Calculated properties

formula  space group  case  method  remark  total magnetic moment per atom [μB per atom]
Ni4MnGe3 (nickel manganese germanide)  I4/mmm  on the lattice of Ni4MnCu3  GGA-PBE  -  0.41
VMnP (vanadium manganese phosphide)  P4/nmm  +2% biaxial strain in the (110) plane  GGA-PBE  -  0.36
CdI2-type VCl2  P-3m1  -  LDA+U  not the ground state  1.00
AuCo2Sn intermetallic  P-6m2  spins alternating (10-10) planes  GGA-PBEsol  -  0.00